First-principles data

## ordered Cu2Al0.5Ga0.5S3 (Cm), +2.4% biaxial strain in the (001) plane, other dimensions held
r²SCAN results
remark: without LO-TO splitting
top optical phonon: 415 cm-1

## ordered Ge0.25Si0.75O2 (Cmmm)
PET-OMAD-S (machine-learned potential) results
remark: without LO-TO splitting
top optical phonon: 888 cm-1

## Mn-Al compound Mn7Al2 (P-3m1)
PBEsol results
remark: doubtful; without LO-TO splitting
top optical phonon: 406 cm-1

## InAl2PAs2 (Imm2), at 0.5 GPa
PBEsol results
remark: without LO-TO splitting
top optical phonon: 429 cm-1